Calculated properties

| formula | system | method | remark | log10 of the unblocked reaction probability per gas-surface encounter at 300 °C (no blocking by the layer) |
|---|---|---|---|---|
| the reaction N2H4* → NH2NH* + H* on Ru(0001) precovered with 2.9 tmm per nm² | 1.02 nm² cell, tmm: trimethylenemethane | harmonic transition-state theory on r2SCAN+rVV10//rev-vdW-DF2 | the same calculation in rev-vdW-DF2 missed its lab check on clean surfaces' barriers; any barrier to entering the layer is left out | -1.5 |
| conversion of surface-bound HCOOH to surface-bound COOH and one H adatom on Ir(211) with acac preadsorbed at an areal density of 1.6 nm⁻² | 1.82 nm² cell, acac: acetylacetonate | harmonic transition-state theory on rev-vdW-DF2 | this method missed its lab check on clean surfaces' barriers; the layer has a lower arrangement that the search missed; counts from the reactant's rearranged layer; the top may be too high, as its layer is in a higher form than the reactant's; the search may have missed a lower arrangement of the layer; any barrier to entering the layer is left out | 0.0 |
| conversion of surface-bound CH₃CH₂I to surface-bound CH₃CHI and one H adatom on Rh(111) with acac preadsorbed at an areal density of 1.9 nm⁻² | 1.57 nm² cell, acac: acetylacetonate | harmonic transition-state theory on rev-vdW-DF2 | this method missed its lab check on clean surfaces' barriers; any barrier to entering the layer is left out | -0.3 |
| conversion of adsorbed 1,3-cyclohexadiene into cyclo[CH₂CHCHCHCHCH]* and H* on Mo(110) precovered with 2.7 CH₂CHCH₂/nm² | 1.12 nm² cell, chd: 1,3-cyclohexadiene | harmonic transition-state theory on optB88-vdW//rev-vdW-DF2 | the same calculation in rev-vdW-DF2 missed its lab check on clean surfaces' barriers; the layer rearranges into a higher form than its reference, and a lower one may exist; any barrier to entering the layer is left out; may be too fast, as any rise to the separated fragments isn't counted | 0.0 |